Calculated properties

crystal	space group	system	functional	remark	common logarithm of the equilibrium Ar-to-host atom ratio in solid solution at 100 °C	common logarithm of the equilibrium Ar-to-host atom ratio in solid solution at 400 °C	common logarithm of the equilibrium Ar-to-host atom ratio in solid solution at 800 °C
cubic Al2Pt	Fm-3m	Ar_i, Ar displaces one Pt atom and takes its lattice site, in equilibrium with Ar at 1 bar, neglecting compound formation	RPBE on rescaled r2SCAN geometries	not checked against measurements; the lowest interstitial has a host atom off its site, which may take a high barrier to reach; in the undisturbed crystal it would dissolve less, bind to vacancies much more strongly and perhaps move faster	-72.1	-42.5	-28.8
tetragonal RuO2	P42/mnm	Ar_i, p(Ar) = 1 bar, compound formation neglected	r2SCAN+rVV10 on rescaled r2SCAN geometries	not checked against measurements; run without spin, though r2SCAN would give the crystal moments; the small cell strains the interstitial, raising its energy	-123.5	-71.5	-47.4